Q: What does SCAN+rVV10 give for neutral interstitial Zr in monoclinic ZrVSi2O7 (#5) (supercell of 33 atoms)?
A: The net spin magnetic moment per cell is 7 μ_B and the maximum site-projected spin moment is 2.622 μ_B.

Task: estimate the DFT-LDA result for a neutral Zn-on-Te antisite (site 2 of 6) in Cd3Zn5Te8 (Pmm2) (32-atom cell) (remark: doubtful).
Answer: net spin magnetic moment per cell 0.246 μ_B and maximum site-projected spin moment 0.022 μ_B